Simulation summary

the triclinic V13Re2(023) surface (space group P-1) was studied in r²SCAN, where its work function equals 4.78 eV.

Within r²SCAN, the orthorhombic Pd2Ga(100) surface (space group Pnma) is found to have a work function of 4.36 eV.

the orthorhombic Ta3W(112) surface (space group Immm) was studied in r²SCAN, where its work function equals 4.83 eV.

Within r²SCAN, the monoclinic Ba3Pt2Zn2As4(41-1) surface (space group C2/m) is found to have a work function of 3.35 eV.

Within r²SCAN, the orthorhombic YPdAu2(021) surface (space group Pmmn) is found to have a work function of 4.03 eV.

the hexagonal Ca2Zn3Al6(10-11) surface (space group P-62m) was studied in r²SCAN, where its work function equals 3.63 eV.

The (103) surface of CaAg2Ge2 (space group I4/mmm) was studied in PBEsol, where its work function equals 4.13 eV.

the epsilon-Au3In(021) surface was studied in PBEsol, where its work function equals 4.81 eV.

Within r²SCAN, the tetragonal Nb4NiSi(100) surface (space group P4/mcc) (ISPIN = 1) is found to have a work function of 4.09 eV.

the monoclinic HfZrC(101) surface (space group C2/m) was studied in r²SCAN, where its work function equals 3.62 eV.

the cubic VPt3(221) surface (space group Pm-3m) was studied in r²SCAN, where its work function equals 4.86 eV.

Within r²SCAN, the (001) surface of Li2IrIn8 (space group P4/mmm) is found to have a work function of 4.13 eV.

Within PBEsol, the trigonal Ni3Be2Si(10-10) surface (space group P-3m1) (ISPIN = 1) is found to have a work function of 4.67 eV.

the tetragonal Sc4NiAu3(111) surface (space group P4/mmm) (ISPIN = 1) was studied in r²SCAN, where its work function equals 3.44 eV.

The (110) surface of TiTa2Mo (space group F-43m) was studied in r²SCAN, where its work function equals 4.62 eV.

Within r²SCAN+rVV10, the (101) surface of HfWSi (space group Pnma) is found to have a work function of 3.93 eV.

Within r²SCAN, the monoclinic Th5Rh2(11-1) surface (space group C2/c) is found to have a work function of 3.23 eV.

the tetragonal ScNiIrSi3(114) surface (space group I4/mmm) (ISPIN = 1) was studied in r²SCAN, where its work function equals 4.56 eV.

the trigonal Sc3PtCu2(10-10) surface (space group P-3m1) was studied in r²SCAN, where its work function equals 3.37 eV.

Within r²SCAN, the epsilon-Ag3Sn(100) surface is found to have a work function of 4.52 eV.

Within PBEsol, the tetragonal MoNi8(301) surface (space group I4/mmm) (ISPIN = 1) is found to have a work function of 5.21 eV.

the tetragonal V5Ru2Os(001) surface (space group I4/mmm) was studied in r²SCAN+rVV10, where its work function equals 3.73 eV.

Within r²SCAN, the (112) surface of SrPd2Au4 (space group I4/mmm) is found to have a work function of 4.16 eV.

Within r²SCAN, the trigonal Ir2Au(01-11) surface (space group P-3m1) is found to have a work function of 5.47 eV.